DFT results

PbBaTeO<sub>6</sub> [P312], temperature: 300, grain: 20, mass of: Pb, mass: 72.6 by Boltzmann equation in r²SCAN, with Pb's mass set to 72.6 → average lattice thermal conductivity at room temperature for a grain size of 20 nm (BTE, r2SCAN, atomic mass of one element modified) 2.09 W/m-K